Computed values

| formula | space group | case | theory | remark | result | measured |
|---|---|---|---|---|---|---|
| MgO | Fm-3m | interstitial H, net spin 1 μB at charge 0 and 0 μB at charge -1 | HISS | one charge is never the lowest (negative U); this method missed its lab check | transition level above valence band (0/-1) 4.74 eV; transition level below conduction band (0/-1) 3.07 eV | - |
| rutile TiO2 | - | titanium vacancy defect (VTi), total magnetic moment 0 μB for q = -2 and 1 μB for q = -3, metastable configuration at q = -3 | HISS | one charge is never the lowest (negative U); depends on the cell's size; this method missed its lab check | transition level above valence band (-2/-3) 3.34 eV; transition level below conduction band (-2/-3) 0.81 eV | - |
| 4H-SiC | P63mc | titanium–sulfur defect pair (TiSi–SC), lowest formation energy configuration for each q | r2SCAN | not checked against measurements | transition level above valence band (+2/+1) 1.62 eV; pressure coefficient of the transition level's height above the valence band (+2/+1) 6 meV/GPa; pressure coefficient of the transition level's depth below the conduction band (+2/+1) -4 meV/GPa | - |
| zircon (ZrSiO4) | - | copper substitutional on zirconium (CuZr) | r2SCAN with HSE06 band edges | less sure for a partly filled d or f shell; an unsure finite-size correction; the host's gap may be too narrow; this method missed its lab check | transition level above valence band (-2/-3) 4.89 eV; transition level below conduction band (-2/-3) 1.56 eV | - |
| monoclinic ordered In0.125Al0.875N | Cm | scandium substitutional on indium (ScIn), alloy with ordered site occupancies | DD-RSH-CAM | less sure for a partly filled d or f shell | transition level above valence band (+1/0) 0.27 eV; transition level below conduction band (+1/0) 4.95 eV | - |
| w-AlN | - | iron substitutional on aluminum (FeAl), spin magnetic moments of 5 and 4 μB in charge states 0 and -1, respectively | r2SCAN | this method missed its lab check | transition level above valence band (0/-1) 3.09 eV; transition level below conduction band (0/-1) 1.81 eV | AlN (P63mc): defect level above the valence band = 3 eV (for Fe, acceptor, (-/0), Al site, photoluminescence excitation spectroscopy), defect level above the valence band = 3 eV (polycrystal, for Fe, acceptor, (-/0) transition, Al site, PL excitation spectroscopy) |
| c-In2O3 | - | calcium substitutional on indium (CaIn), In site with 6 O ligands, mean bond length 2.18 Å, net spin moment 1 μB when the charge is 0 and 0 μB when it is -1 | HISS | the same atoms are lower as another defect; this method missed its lab check | transition level above valence band (0/-1) 1.10 eV; transition level below conduction band (0/-1) 2.45 eV | - |
| cristobalite-like GeSe2 | I-42d | copper substitutional on germanium (CuGe) | HSE06 | less sure for a partly filled d or f shell; the host's gap may be too narrow; this method missed its lab check | transition level above valence band (+1/0) 0.48 eV; transition level below conduction band (+1/0) 1.96 eV; transition level above valence band (0/-2) 1.16 eV; transition level below conduction band (0/-2) 1.29 eV | - |